Calculated properties

3C-silicon carbide, Be substituting for C (Be_C), q = +4, off-site relaxation to a geometry resembling Be_i + neighboring vacancy by PBEsol (remark: from a small supercell, whose images affect the defect strongly) -> distance from Be to Si (the 7th nearest Si among the neighbors of Be and of its starting site) 4.02 Å, stretching force constant between Be and Si (the 7th nearest Si among the neighbors of Be and of its starting site) 1.0 eV/Å²